First-principles data

PET-OMat-S (machine-learned potential) run on ThSi in P6_3/mmc, -1.5% uniaxial strain along [0001] finished: lowest optical phonon frequency at Γ (imaginary shown as negative) = 59.16 cm-1
DFT-PBEsol run on MgZnO2 in P4/mmm, -1.5% uniaxial strain along [110] finished: lowest optical phonon frequency at Γ (imaginary shown as negative) = 177.1 cm-1, orientationally averaged electronic relative permittivity εr,∞ = 4.256
SevenNet-0 (machine-learned potential) run on InGaAlSb3 in P3m1 finished: lowest optical phonon frequency at Γ (imaginary shown as negative) = 36.35 cm-1
EAM (force field) run on Ta3Ni4 in R-3 finished: lowest optical phonon frequency at Γ (imaginary shown as negative) = 58.41 cm-1
DFT (LDA) run on GeSSe in P3m1 finished: lowest optical phonon frequency at Γ (imaginary shown as negative) = 147.2 cm-1
DFT-PBEsol run on MgPbSSe in P3m1 finished: lowest optical phonon frequency at Γ (imaginary shown as negative) = 27.98 cm-1, orientationally averaged electronic relative permittivity εr,∞ = 6.303
Buckingham (force field) run on rutile (TiO2), -3% biaxial strain in the (001) plane finished: lowest optical phonon frequency at Γ (imaginary shown as negative) = 69.24 cm-1
PBE+D3(BJ) run on β-InSe finished: lowest optical phonon frequency at Γ (imaginary shown as negative) = 17.92 cm-1